Simulation summary

crystal & space group & system & theory & remark & result \\
\hline
Ni₃Cu₃Al₂ & No. 156 & Sn incorporated on the Al sublattice (Sn_Al) (next to 6 Al and 6 Cu), 12.5% Sn-doped & MS-PBEl & - & density of states within about 0.4 eV of the Fermi energy 0.568 states/eV per atom; degree of spin polarisation around EF -37.45 %; total spin magnetic moment of the cell 7.074 Bohr magnetons; highest spin moment of any atom 0.858 Bohr magnetons \\
Pt2CuAl & Pmmm & Zn substituting for Cu, 1 in 8 & HISS & - & density of states within about 0.4 eV of the Fermi energy 0.170 states/eV per atom \\
Ta₃WC₃ & No. 160 & - & DFT-PBEsol & - & density of states within about 0.4 eV of the Fermi energy 0.398 states/eV per atom \\
VOF (vanadium(III) oxyfluoride) & No. 92 & - & HISS & - & net magnetic moment μ 0.7 μB per atom \\
stannite-type Cu₂HgSiTe₄ & - & Sb incorporated on the Si sublattice (Sb_Si), site fraction 1/5 & r2SCAN+SOC & doubtful & energy of substitution 0.7 eV \\
MnPd₈ & No. 139 & neutral interstitial C atom (Cᵢ), 27-atom host supercell & SOGGA & - & density of states within about 0.4 eV of the Fermi energy 1.075 states/eV per atom; degree of spin polarisation around EF 12.39 %; total spin magnetic moment of the cell 14.41 Bohr magnetons; highest spin moment of any atom 3.798 Bohr magnetons \\
Si₁₃C & No. 44 & - & MACE-MPA-0 (machine-learned potential) & - & heat of formation 0.1 eV per atom \\
MgIn₆Sn₂ & No. 164 & (0001) face, film thickness 9.9 Å & DFT-PBEsol & doubtful & surface energy σ 0.5 J/m² \\